Calculated properties

[HSE06] hcp Al (P63/mmc), +3.6% shear strain between [1-100] and [0001]: calculated bandgap = 0.00 eV; vs measured: unstrained Al (phase not stated): band gap = 0 eV (a metal, no gap)
[PBEsol+DMFT] LuCoBN (P4/nmm): calculated bandgap = 0.00 eV
[WC] CN (Pnnm), (010) in-plane biaxial strain of -4.5%: calculated bandgap = 4.13 eV
[HSE06] chalcopyrite copper gallium diselenide: calculated bandgap = 1.36 eV; vs measured: band gap = 1.73 eV (chalcopyrite, low temperature)
[HSE06] rhombohedral aluminum carbide, ε = -4.5% along [11̄00], all other strain components zero: calculated bandgap = 1.72 eV; vs measured: unstrained Al4C3 (R-3m): band gap = 3.0 eV (approximate value)
[HSE06] SrHfO₃ (strontium hafnate) (C2/m): calculated bandgap = 5.26 eV; vs measured: SrHfO3 (cubic perovskite, Pm-3m): band gap = 6.1 eV
[HSE06] Ti₃Al (trititanium aluminide) (Pm3̄m), at the lattice parameters of Ti₃In: calculated bandgap = 0.00 eV; vs measured: unstrained Ti3Al (P63/mmc): band gap = 0 eV (metallic, no gap)
[r²SCAN] CuCdInS3 (Cm): calculated bandgap = 0.27 eV
[HSE06] CaAgO₂ (P4/mmm), at the lattice parameters of SrAgO₂: calculated bandgap = 0.00 eV
[HISS] Cu₃Ir₄Sn₂ (P3̄m1): calculated bandgap = 0.00 eV
[GLLB-SC] MgCa₂F₆ (P3̄1m), under uniaxial strain of -1.5% in the [0001] direction (remark: doubtful: the differences between the cells may be largely numerical noise or rounding): calculated bandgap = 12.54 eV
[r²SCAN] SrLaSbS (R3m): calculated bandgap = 0.48 eV
[evGW@r2SCAN] MgAg₂GeSe₄ (I4̄2m): calculated bandgap = 1.48 eV
[B3PW91] ZrSnO₄ (I4̄m2): calculated bandgap = 5.18 eV
[HSE06] Sc₅Te (P4/mmm): calculated bandgap = 0.00 eV
[r2SCAN+rVV10] YPt (Pm3̄m): calculated bandgap = 0.00 eV
[LDA] RhPSe (P2₁3): calculated bandgap = 1.08 eV
[PBEsol] ordered AlTa₀.₅Nb₀.₅O₄ (Imm2): calculated bandgap = 2.29 eV
[rev-vdW-DF2] AgPdIn₂Bi₂ (F222): calculated bandgap = 0.00 eV
[GLLB-SC] chalcopyrite zinc silicon phosphide (I4̄2d), (100) in-plane biaxial strain of +2%: calculated bandgap = 2.15 eV; vs measured: unstrained ZnSiP2 (chalcopyrite, I-42d): band gap = 2.17 eV
[HSE06] AuCuGa₂O₄ (P6̄m2): calculated bandgap = 1.53 eV
[HSE06+D3] Sr₂CdI₆ (P3̄1m): calculated bandgap = 3.52 eV
[HSE06] ordered BaAl₁.₅Ga₀.₅Se₄ (Pm): calculated bandgap = 3.63 eV
[r²SCAN] Au₂GeSTe₂ (P3m1): calculated bandgap = 0.00 eV
[HSE06] ordered Cd₀.₇₅Zn₀.₂₅S₀.₅Te₀.₅ (P3m1), under 3 GPa: calculated bandgap = 1.01 eV
[HSE06] TiCu2Sn (P4/mmm), on the lattice of TiCu2Ge: calculated bandgap = 0.00 eV
[HSE06] Ge₂HfN₄ (R3m): calculated bandgap = 2.26 eV
[r²SCAN] InGaAlPTe3 (Cm): calculated bandgap = 0.48 eV
[evGW@r2SCAN] Li₃AsSe₃S (Cm), at the lattice parameters of Li₃SbSe₃S: calculated bandgap = 3.71 eV
[HSE06] ordered Si₀.₅Ge₀.₅ (Amm2): calculated bandgap = 0.98 eV; vs measured: Si0.5Ge0.5 (alloy, amorphous): optical gap = 1.43 eV (film, hydrogenated a-Si,Ge:H, about 50 at.% Ge, magnetron sputtered, Tauc plot)
[LDA] LiHgSBr (P3m1): calculated bandgap = 0.30 eV
[BEEF-vdW] Li₂BaTiO₄ (I4̄2m): calculated bandgap = 4.53 eV